Within LC-ωPBE-D3(BJ)/SMD//B3LYP-D4, Si-Si bond cleavage in SiH(SiH3)2-SiH3 (a cluster model of silicon) by OH⁻ in aqueous solution (4 additional explicit H₂O, etchant at 1 mol L⁻¹, associative reaction path) (remark: this method missed its lab check) is found to have a Gibbs energy ΔG of the post-reactive complex relative to the reactants at infinite separation (25 °C) of -48.0 kJ/mol.
Within LC-ωPBE-D3(BJ)/SMD//B3LYP-D4, the attack of H3PO4(aq) that breaks the Si–N bond of Si(NH2)2(OH)-NHSiH3 (a cluster representing silicon nitride) (6 additional explicit H₂O, etchant at 1 mol L⁻¹, associative reaction path) (remark: this method missed its lab check) is found to have a Gibbs energy ΔG of the post-reactive complex relative to the reactants at infinite separation (25 °C) of -100.9 kJ/mol.
Within PBE0-D3(BJ)/SMD//B3LYP-D4, Ga-O bond cleavage by H3PO4 in aqueous solution in Ga(OH)2(H2O)-OSn(OH)3 (a cluster model for In, Ga, Zn or Sn oxides such as IGZO or ITO) (microsolvated by 3 extra waters, 1 mol/L etchant, metal binds the entering ligand first) (remark: this method missed its lab check; includes the metal's uptake of water; the metal may hold too few waters; forms with a further bridge, which can be much lower, were left out) is found to have a Gibbs energy ΔG of the post-reactive complex relative to the reactants at infinite separation (25 °C) of -82.5 kJ/mol.
Within ωB97M-V/C-PCM//B3LYP-D4, aqueous-phase Si–F bond scission in Si(OH)2F-F by water (aided by HF) (3 additional explicit H₂O, etchant at 1 mol L⁻¹, associative reaction path) (remark: this method missed its lab check) is found to have a Gibbs energy ΔG of the post-reactive complex relative to the reactants at infinite separation (25 °C) of 37.1 kJ/mol.
the aqueous WO2(OH)-OWO2OH + HF reaction (W–O cleavage, WO3 cluster model) (microsolvated by 3 extra waters, 1 mol/L etchant, metal binds the entering ligand first) was studied in LC-ωPBE-D3(BJ)/SMD//B3LYP-D4 (remark: this method missed its lab check; includes the metal's uptake of water; the metal may hold too few waters; forms with a further bridge, which can be much lower, were left out), where its Gibbs energy ΔG of the post-reactive complex relative to the reactants at infinite separation (25 °C) equals -33.5 kJ/mol.
aqueous Si–Si hydrolysis of the silicon model cluster Si(OH)3–SiH2F (model with 3 extra explicit waters, reacting associatively in pure water) was studied in LC-ωPBE-D3(BJ)/SMD//B3LYP-D4 (remark: this method missed its lab check), where its Gibbs energy ΔG of the post-reactive complex relative to the reactants at infinite separation (25 °C) equals -92.8 kJ/mol.
the aqueous cleavage of the Ti-N bond of Ti(OH)3-NHTi(OH)3 (a cluster model of the oxidised surface of a nitride of Ti) by two HF (3 more waters included explicitly, 1 mol dm⁻³ etchant with its components already associated, metal first takes up the new ligand) was studied in LC-ωPBE-D3(BJ)/SMD//B3LYP-D4 (remark: this method missed its lab check; includes the metal's uptake of water; the metal may hold too few waters; forms with a further bridge, which can be much lower, were left out), where its Gibbs energy ΔG of the post-reactive complex relative to the reactants at infinite separation (25 °C) equals -169.9 kJ/mol.
the aqueous cleavage of the In-As bond of In(OH)2(H2O)-AsH2 (a cluster model of InAs) by water (1 further explicit water, in pure water, hydrolysis) was studied in DLPNO-CCSD(T)/CBS//B3LYP-D4 plus ωB97M-V/SMD solvation (remark: this method missed its lab check; a structure keeps a stray imaginary mode; includes the metal's uptake of water; the metal may hold too few waters), where its Gibbs energy ΔG of the post-reactive complex relative to the reactants at infinite separation (25 °C) equals 54.5 kJ/mol.
the aqueous cleavage of the Ge-O bond of GeCl(OH)2-OGeH3 (a cluster model of GeO2) by H3PO4 (3 further explicit waters, etchant at 1 mol/L, associative path) was studied in PBE0-D3(BJ)/SMD//B3LYP-D4 (remark: this method missed its lab check), where its Gibbs energy ΔG of the post-reactive complex relative to the reactants at infinite separation (25 °C) equals 14.6 kJ/mol.
Within ωB97M-V/C-PCM//B3LYP-D4, the aqueous cleavage of the Si-Sb bond of SiH2(OH)-SbH2 (a cluster model of antimony-doped silicon) by water (helped by NH3) (3 further explicit waters, etchant at 1 mol/L, associative path) (remark: this method missed its lab check) is found to have a Gibbs energy ΔG of the post-reactive complex relative to the reactants at infinite separation (25 °C) of -35.7 kJ/mol.
the aqueous Ga(OH)2(H2O)-AsH2 + H3PO4 reaction (Ga–As cleavage, GaAs cluster model) (microsolvated by 4 extra waters, 1 mol/L etchant, metal binds the entering ligand first) was studied in LC-ωPBE-D3(BJ)/SMD//B3LYP-D4 (remark: this method missed its lab check; includes the metal's uptake of water; the metal may hold too few waters), where its Gibbs energy ΔG of the post-reactive complex relative to the reactants at infinite separation (25 °C) equals -22.2 kJ/mol.
Within PBE0-D3(BJ)/SMD//B3LYP-D4, the oxidative attack of aqueous H2O2, together with HCl, on the Ge–Si bond of the SiGe model cluster Ge(SiH3)2(OH)-SiH3 (multi-step oxidation pathway, 3 extra explicit waters, 1 mol L⁻¹ pre-associated etchant) (remark: this method missed its lab check) is found to have a Gibbs energy ΔG of the post-reactive complex relative to the reactants at infinite separation (25 °C) of -424.9 kJ/mol.
Within ωB97M-V/C-PCM//B3LYP-D4, Ge–O bond scission by HF in water for GeH2(GeH3)–OH (a cluster model of Ge) (3 additional explicit H₂O, etchant at 1 mol L⁻¹, associative reaction path) (remark: this method missed its lab check) is found to have a Gibbs energy ΔG of the post-reactive complex relative to the reactants at infinite separation (25 °C) of 9.8 kJ/mol.
the B-O bond-breaking reaction in wet etching of borosilicate glass (modeled as a B(OH)2-OSi(OH)3 cluster) by aqueous HF (6 additional explicit H₂O, etchant at 1 mol L⁻¹, associative reaction path) was studied in LC-ωPBE-D3(BJ)/SMD//B3LYP-D4 (remark: this method missed its lab check), where its Gibbs energy ΔG of the post-reactive complex relative to the reactants at infinite separation (25 °C) equals 22.8 kJ/mol.
Within PBE0-D3(BJ)/SMD//B3LYP-D4, the aqueous cleavage of the Si-O bond of Si(OSiH3)F2-OSiH3 (a cluster model of SiO2) by H3PO4 with H3O⁺ (3 further explicit waters, etchant at 1 mol/L, its parts already together, associative path) (remark: this method missed its lab check) is found to have a Gibbs energy ΔG of the post-reactive complex relative to the reactants at infinite separation (25 °C) of 46.2 kJ/mol.
Within LC-ωPBE-D3(BJ)/SMD//B3LYP-D4, the aqueous cleavage of the Hf-O bond of Hf(OH)3-OHf(OH)3 (a cluster model of HfO2) by HF2⁻ (4 further explicit waters, etchant at 1 mol/L, a path on which the metal first binds the new group) (remark: this method missed its lab check; includes the metal's uptake of water; the metal may hold too few waters; forms with a further bridge, which can be much lower, were left out) is found to have a Gibbs energy ΔG of the post-reactive complex relative to the reactants at infinite separation (25 °C) of -167.5 kJ/mol.